According to LDA + Kubo-Greenwood on PBEsol geometries, randomly distributed Nb vacancies in Al3Nb (niobium trialuminide) (space group I4/mmm) (3.1 point defects per 100 sites of the D0₂₂ lattice, corresponding to 12% of the niobium sites, atomic motion neglected, mean over crystal directions) (remark: not checked against measurements; the true value may be far higher, owing to localization; the host has few or slow carriers, so it may be off severalfold) has an electrical resistivity in the T → 0 limit of 452 μΩ-cm and a specific residual resistivity of the defects ρ0/c of 140 μΩ cm per % of sites.

According to r2SCAN-D4//ωB97X-D3(BJ), gaseous SeOBr (name: bromooxoselenium) (remark: not checked against measurements; a ground state's spin is unsure) has an adiabatic electron affinity (AEA) of 2.18 eV and a vertical photodetachment energy of the anion of 3.79 eV.

According to HSE06 on r2SCAN geometries, a Ga atom (bonded to 4 O; 3.97 Å from the defect) at interstitial H (charge -1; as H on metal; nearest metals Zn at 1.6 Å, In at 2.1 Å, Zn at 2.8 Å, In at 3.0 Å and Ga at 3.3 Å) in amorphous InGaZnO4 (remark: such values missed their lab check; a learned potential made the glass; usually not the lowest form at this charge) has a ⁷¹Ga quadrupole coupling C_Q (eQV_zz/h) of 6.4 MHz.

According to HSE06-D3(BJ) on r2SCAN+rVV10 geometries, an antiparallel bilayer of CdBr2 on InSe midway between AbbA BaC and AbbA CbA stacking (sites lettered from the bottom, anions in capitals, strained to a common lattice) (remark: not checked against measurements; sensitive to the layer spacing, which this method didn't relax) has a sliding energy relative to the AbbA BaC registry of 19.42 meV per unit cell.

According to PBE0-D3(BJ), gaseous AlMe3 has a molecular dipole moment of 0.01 D, an E_HOMO of -7.54 eV, a calculated E_LUMO − E_HOMO of 7.11 eV, an E_ZPE of 277.2 kJ/mol, a standard-state entropy at 298 K of 356 J/(mol K) and an ω of the strongest IR band (harmonic) of 755 cm^-1.

At the DD-RSH-CAM level, a N-for-O substitution in HfO2 (hafnium dioxide) (space group Pca21) (substitutional site 4a, first coordination shell 3 × Hf and 1 × O, average site-to-neighbour distance 2.21 Å) (remark: a charge may not be stable; this method missed its lab check) shows a (3+/2+) defect level above the top of the valence band of 2.21 eV, a (3+/2+) defect level below the bottom of the conduction band of 4.89 eV, a (2+/1+) defect level above the top of the valence band of 2.44 eV, a (2+/1+) defect level below the bottom of the conduction band of 4.66 eV, a (1+/0) defect level above the top of the valence band of 2.45 eV and a (1+/0) defect level below the bottom of the conduction band of 4.66 eV.

According to r2SCAN+rVV10, S adsorbed on free-standing monolayer 1T-HfS2 (remark: not checked against measurements) has a binding energy of the free neutral atom to the sheet (positive if bound) of 2.10 eV.

At the ωB97X-D3(BJ) level, gaseous IrI(CO)2⁺ (doublet, cation of: dicarbonyliodoiridium) shows a Hirshfeld charge on Ir of 0.33 e, a Hirshfeld charge on I of 0.25 e, a least positive Hirshfeld partial charge among the CO ligands of 0.20 e, a highest q_Hirshfeld among the carbonyl ligands of 0.22 e, a spin population (Hirshfeld) of the iridium atom of 0.54 and a spin population (Hirshfeld) of the iodine atom of 0.42.

At the r2SCAN with a full core hole level, an O atom (neighbours In at 2.14 Å (which has 5 O), In at 2.15 Å (6 O), In at 2.18 Å (6 O), Ga at 2.28 Å (5 O)) in non-crystalline In–Ga–Zn oxide with [In]:[Ga]:[Zn] = 2:1:2 (sample 4, generated by quenching, no defect introduced, smeared by 1 eV, energy axis anchored to the peak position measured for ZnO) (remark: not checked against measurements; a learned potential made the glass) shows a X-ray absorption cross-section σ at O K-edge peak 1 of 4 of 1.04 Mb, an O K-edge XANES peak height (absolute cross section, 2nd of 4 peaks) of 0.80 Mb, a σ_abs at the 3rd of 4 O K-edge peaks of 0.64 Mb and a σ_peak (O K-edge, peak 4 of 4) of 0.33 Mb.

At the LAK ΔSCF on r2SCAN geometries level, a Ga atom (neighbours O at 1.82, 1.83, 1.84 and 1.89 Å; nearest metal Ga at 2.99 Å) in a-InGaO (In:Ga = 1:1) (pristine structure from quench run 1) (remark: not checked against measurements; a learned potential made the glass) shows an EB(Ga 2p) − ⟨EB(Ga 2p, defect-free film)⟩ of 0.01 eV.

At the transition-state theory on RPBE//r2SCAN+rVV10 level, the etch step CH3Cl(g) → CH3 (on 2 Cu) + Cl (on 4 Cu) (CH3Cl breaking its C-Cl bond) on clean Cu(100) (cell area 1.01 nm²) (remark: not checked against measurements) shows a log10 of the rate of passing over the activation barrier in s⁻¹ per available site, gas reactant at 1 Torr, 25 °C of -11.5, a log10 of the rate of passing over the activation barrier in s⁻¹ per available site, gas reactant at 1 Torr, 250 °C of -4.9 and a log10 of the rate of passing over the activation barrier in s⁻¹ per available site, gas reactant at 1 Torr, 600 °C of -1.2.

At the HSE06 ΔSCF on r2SCAN+rVV10 geometries level, a C atom (in C5H2F6O2; bonded to H and 2 C) of reacted hexafluoroacetylacetone (enol) (turned into C6H5F6O2 (with CH3 from the slab, on Si)) on non-crystalline SiO2 carrying 4.1 Si-CH3 terminations per nm² of surface (adsorbate coverage of 0.69 per nm²) (remark: its lab check passed, but had no case like this; one small patch, and a learned potential made the glass; other products may be lower) shows a BE(C 1s) relative to E_vac of the surface prior to adsorption (single-line experimental calibration) of 289.98 eV.

According to LDA, a parallel bilayer of Bi2Se3 on InSe midway between AbbA BcAbC and AbbA CaBcA stacking (stacking order: bottom → top, anions: uppercase, in-plane lattices: strained to match) (remark: not checked against measurements) has an energy relative to AbbA BcAbC stacking of 23.84 meV per unit cell, a vdW gap d_vdW (atomic plane to atomic plane) of 2.875 Å and a dipole potential step (upper vacuum relative to lower vacuum) of -33.0 mV.

At the B3LYP-D4/C-PCM with no outer waters level, aqueous [TaOF3(OH)(H2O)]⁻ (distorted octahedral, singlet) shows a bond length r(O-H) at the H bearing the most positive charge of 0.971 Å, a zero-point energy (ZPE) of 118.6 kJ/mol and a CN of Ta of 6.

According to HSE06 on r2SCAN geometries, an O atom (bonded to 2 In and 1 Ga; 2.50 Å from the defect) at an O vacancy holding one H (charge +1; as H on metal; the missing O was bonded to 1 In and 2 Ga; nearest metals Ga at 1.8 Å, In at 2.0 Å, Ga at 2.7 Å, Zn at 3.2 Å and In at 3.3 Å) in non-crystalline In–Ga–Zn oxide with [In]:[Ga]:[Zn] = 2:1:1 (remark: such values missed their lab check; a learned potential made the glass; the sign means little, as η is near 1) has a ¹⁷O NMR quadrupolar coupling parameter C_Q of 5.12 MHz.

According to r2SCAN+rVV10, wurtzite Al0.75Sc0.25N with 4.17% B on the cation sublattice (0 GPa, one Al34Sc12B2N48 quasirandom supercell, spatially uniform +P to −P switching through P6_3/mmc) has a spontaneous polarisation along c, taken as half the switched charge of 117.2 μC/cm2, a mean anion shift relative to the cation sublattice of 1.069 Å and an effective anion charge averaged over the switching path of -3.01 e.

According to B3LYP-D4/C-PCM, the second transition state in the aqueous cleavage of the Si-N bond of Si(OSiH3)3-NHSiH3 (a cluster model of silicon oxynitride) by OH⁻ (3 further explicit waters, etchant at 1 mol/L, associative path; at this point: H transfer) has a distance between the central Si and the leaving N of 1.913 Å and an imaginary frequency magnitude of 1050 cm^-1.

According to ωB97M-V//ωB97X-D3(BJ), the gas-phase dissociative ionization e⁻ + SH(OEt) → SH + OEt⁺ (rearranged) + 2 e⁻ (remark: not checked against measurements) has a thermodynamic threshold (T = 0 K) of 8.81 eV.

According to HSE06 on r2SCAN+rVV10 geometries, zinc blende GaN co-doped with 16.7% Sr and 16.7% Zr on the cation sites (unstressed, disorder represented by a single Ga32Sr8Zr8N48 quasirandom cell) (remark: this method missed its lab check) has a calculated E_gap (counting any defect levels) of 2.41 eV.

At the r2SCAN with spin–orbit coupling level, AlCY3 (space group Pm-3m) (crystal structure from r2SCAN) (remark: its Fermi surface is small, so slight doping could change this greatly) shows a ρ₀λ product (constant mean free path approximation) of 219 ×10⁻¹⁶ Ω m².

According to r2SCAN+rVV10, one NO molecule in borophosphosilicate glass (BPSG) with 3 B and 2 P atoms per 14 Si atoms (Si28B6P4O75 cell) (at one cell's bottleneck, in a ring of 7 Si, 1 B, 3 P and 11 O atoms, centred 2.27 Å from the nearest atom of the undisturbed glass, closest contact O to O 2.57 Å, at the transition state) (remark: the glass is a bond-switching model; the search can miss sites where the gas takes an electron or reacts) has a sum of the net Bader charges of the molecule's atoms of -0.03 e, a guest-to-free-molecule spin moment ratio of 0.97, an internuclear distance of the molecule's bond of 1.166 Å, a maximum host-atom displacement of 0.47 Å and a deformation energy of the glass of 0.20 eV.

At the PBEsol level, a rutile cell of 8 TiO2 formula units in which tin replaces 1 of the titanium atoms (monoclinic Cm structure, (110) film constrained to the SnO2 lattice, directions refer to the ideal rutile cell, taking a ≤ b) (remark: the same calculation in PBEsol on the r2SCAN+rVV10 structure missed its lab check) shows an optical dielectric constant along the a axis of 6.24, a clamped-ion permittivity along the b axis of 6.24 and an optical dielectric constant along the c axis of 6.98.

According to rev-vdW-DF2, the band of the Si-H stretch of SiH bonded to Cl and two Si (one mode per cell) at the reacting site before the step Cl* + H* → HCl(g) (with one atom from each of two neighbouring top atoms that aren't dimerised (SiH-Cl and SiH-H); each site atom also has an outer H) on otherwise H-covered Si(001)-2×1 (2.4 nm² cell) (remark: not checked against measurements) has an out-of-plane IR intensity per cell of 0.0 km/mol.

At the rev-vdW-DF2 level, the reaction Rh(hfac)* + O* → Rh(CF3C(O)CC(CF3)O)* + OH* on Rh(211) (hfac: hexafluoroacetylacetonate) (remark: this method missed its lab check) shows an activation barrier from reactants adsorbed at infinite separation of 1.99 eV.

At the rev-vdW-DF2 level, breakdown of Mo(CO)2(NO) already adsorbed on molybdenum (111) into Mo(CO)(NO)* and CO* (remark: this method missed its lab check; further bonds break past the saddle) shows an ETS − EIS, with the adsorbed reactant as initial state of 0.06 eV.

At the r2SCAN+rVV10 level, wz-AlN:Mg,Ta with 25% Mg and 12.5% Ta as percentages of all cation sites ((0001) film, biaxial strain ε = -2%, one Al30Mg12Ta6N48 quasirandom cell, no domain walls) shows a clamped-ion piezoelectric constant e33 of -0.57 C/m2, an e33^int of 2.07 C/m2 and a clamped-ion elastic constant C33 of 438 GPa.

At the scalar-relativistic CCSD(T) level, an isolated pair of neutral Zn and Bi atoms (lowest electronic state found, head-on collision, by centre-of-mass energy) (remark: not checked against measurements) shows a classical turning point at 300 eV of 0.926 Å.

At the B2GP-PLYP-D3(BJ)//ωB97X-D3(BJ) level, the ion-pair process e⁻ + Mo(C4H6)(CO)3 → [Mo(C4H6)(CO)2]⁻ + [CO]⁺ + e⁻ (gas phase) (ligand: butadiene) (remark: not checked against measurements) shows a thermodynamic threshold (T = 0 K) of 14.58 eV.

At the r2SCAN+rVV10//rev-vdW-DF2 level, SiCl-covered Co(0001) (A = 0.85 nm²) (remark: not checked against measurements; its magnetic state may differ from rev-vdW-DF2's) shows an average formation energy ΔE_form per adsorbed species at 4.7 adsorbates/nm², with gaseous SiH4, HCl and H2 as references of -1.98 eV, an average formation energy ΔE_form per adsorbed species at 5.9 adsorbates/nm², with gaseous SiH4, HCl and H2 as references of -1.95 eV, an average formation energy ΔE_form per adsorbed species at 7.1 adsorbates/nm², with gaseous SiH4, HCl and H2 as references of -1.96 eV, an average formation energy ΔE_form per adsorbed species at 9.4 adsorbates/nm², with gaseous SiH4, HCl and H2 as references of -1.78 eV and an average formation energy ΔE_form per adsorbed species at 10.6 adsorbates/nm², with gaseous SiH4, HCl and H2 as references of -1.62 eV.

According to HSE06, a Cr-for-La substitution in hexagonal lanthanum(III) oxide (global-minimum configuration found for each charge state) (remark: the supercell may bias an open shell's anisotropy; not checked against measurements) has a ΔE^f (q = +1, EF = Ev, hydrostatic, ΔV/V0 = -1.5%) of -12 meV, a ΔE^f (q = +1, EF = Ev, hydrostatic, ΔV/V0 = +1.5%) of -8 meV, a ΔE_form (-2% biaxial strain, (001) plane, q = +1, EF at VBM) of -393 meV, a ΔE_form (+2% biaxial strain, (001) plane, q = +1, EF at VBM) of 337 meV, a change in defect formation energy at -1% strain under uniaxial stress along [100] for charge state +1, most favorable orientation, Fermi level at the VBM of -1 meV and a change in defect formation energy at +1% strain under uniaxial stress along [100] for charge state +1, most favorable orientation, Fermi level at the VBM of 41 meV.

According to DLPNO-CCSD(T)/CBS//B3LYP-D4 plus ωB97M-V/SMD solvation with no outer waters and a literature proton hydration energy, the dissociation of aqueous [MoO(O2)2(H2O)2] into [MoO(O2)2(OH)]⁻, H⁺ and H2O (ligand, in any protonation state: peroxide) (remark: the same calculation in ωB97M-V/SMD missed its lab check; the method's mean absolute error on like measurements is 4.4 log units) has an acid ionization constant (pK_a) at 25 °C of -1.0.

According to PBE0-D3(BJ)//ωB97X-D3(BJ), the gas-phase dissociative electron attachment e⁻ + BCl(OMe) → BCl⁻ + OCH3 (remark: not checked against measurements) has a thermodynamic threshold (T = 0 K) of 4.15 eV.